DFT results

| Formula | Space group | Case | measured | Theory | Remark | VBM depth below vacuum [eV] |
|---|---|---|---|---|---|---|
| GaAl3N4 | P3m1 | (11-20) surface, 7.9 Å film | - | DFT-PBE | - | 5.6 |
| (1 1 1)-oriented antifluorite Na2Te surface | - | film 8.4 angstroms in thickness | - | DFT-PBE | - | 4.1 |
| (11-20)-oriented ordered CdS0.5Te0.5 surface | P3m1, #156 | film 4.3 angstroms in thickness | - | PBE+D3(BJ) | - | 5.7 |
| (11-20)-oriented ordered CdSe0.5Te0.5 surface | P3m1, #156 | film 4.4 angstroms in thickness | - | SCAN | - | 5.9 |
| (0 1 0)-oriented Sc2YLaO6 surface | Cm, #8 | film 6.9 angstroms in thickness | - | DFT-PBEsol | - | 4.5 |
| In2CS | R3m | (11-20) surface, 7.7 Å film | - | DFT (LDA) | - | 5.2 |
| (10-10)-oriented InN surface | - | film 6.1 angstroms in thickness | - | DFT-PBEsol | - | 5.2 |
| Pb3Sn4GeSe8 | - | free-standing 2D crystal | - | DFT (LDA) | doubtful | 4.1 |
| (1 0 0)-oriented ordered MgSn0.5Si0.5N2 surface | I-4, #82 | film 4.7 angstroms in thickness | - | hybrid DFT (HSE06) | - | 4.9 |
| ordered GaTe0.75Se0.25 | - | free-standing 2D crystal | - | HSE06@PBE | doubtful | 5.8 |
| (1 1 0)-oriented Ta2O5 surface | Cmmm, #65 | film 3.7 angstroms in thickness | - | DFT-PBEsol | - | 6.8 |
| (0 0 1)-oriented Sn2ZnO5 surface | Cmcm, #63 | film 15.4 angstroms in thickness | - | DFT-PBEsol | - | 6.5 |
| ordered Mo0.5W0.5S2 | C2/m, #12 | free-standing 2D crystal, 2-layer stack | - | DFT-PBE | - | 5.4 |
| (0 1 0)-oriented ordered LiGa0.5Al0.5O2 surface | C2/m, #12 | film 4.3 angstroms in thickness | - | revPBE+D3(BJ) | - | 5.2 |
| α-MoO3 | Pnma | sheet, 2 layers | MoO3 (Pnma): ionisation energy = 9.5 eV | HSE06@PBE | - | 9.6 |
| (11-20)-oriented ordered In0.4Ga0.4Al0.2As surface | R3m, #160 | film 6.3 angstroms in thickness | - | DFT-PBE | - | 5.1 |
| Sc2Sb2S3Te3 | Cm | sheet, 1 layer | - | DFT (LDA) | - | 5.3 |
| r-BN | R3m, #160 | free-standing 2D crystal, 2-layer stack | - | PBE0@PBE | doubtful | 6.9 |
| CuPt-ordered In2PAs | R3m | (11-20) surface, 8.4 Å film | - | DFT-PBEsol | - | 5.1 |
| (0 1 0)-oriented ordered In0.6Al0.4As0.8Sb0.2 surface | Cm, #8 | film 8.5 angstroms in thickness | - | optB88-vdW | - | 5.2 |
| ZnP2 | - | (001)-oriented slab, ~14 Å thick, outermost P replaced by Sb | - | DFT-PBEsol | - | 4.4 |
| (1 1 0)-oriented ordered PbS0.5Se0.5 surface | P4mm, #99 | film 15.3 angstroms in thickness | - | DFT (LDA) | - | 4.5 |
| HoN | Fm-3m | (001) surface, 4.8 Å film | - | DFT-PBEsol | - | 2.6 |
| (0 1 0)-oriented ordered Sc0.75Al0.25N surface | C2/m, #12 | film 7.7 angstroms in thickness | - | DFT-PBEsol | - | 3.5 |
| β-CdH2O2 | - | free-standing 2D crystal, 4-layer stack | - | HSE06@PBE | - | 5.5 |
| (0 0 1)-oriented Pb3Se2Te surface | Immm, #71 | film 19.8 angstroms in thickness | - | DFT (r2SCAN) | - | 4.6 |
| (11-20)-oriented MgSrSeTe surface | R3m, #160 | film 6.5 angstroms in thickness | - | hybrid DFT (HSE06) | - | 4.8 |
| (1 0 0)-oriented orthorhombic ZnSiN2 surface | Pna21, #33 | film 13.1 angstroms in thickness | - | HSE06@PBE | - | 6.6 |
| wurtzite BeO | P63mc | (11-20) surface, 13.5 Å film | - | DFT-PBEsol | - | 7.4 |
| ZrO2 | - | (010)-oriented slab, ca. 10 Å thick | - | DFT (LDA) | - | 7.4 |
| tetragonal SnO | - | free-standing 2D crystal, 1-layer | SnO (P4/nmm): ionisation energy = 4.65 eV (film, p-type, measured in air, photoelectron spectroscopy in air) | PBEsol+D3 | - | 5.3 |
| (0 0 1)-oriented ordered Hf0.5Ti0.5O2 surface | P2/c, #13 | film 7.7 angstroms in thickness | - | DFT-PBE | - | 6.1 |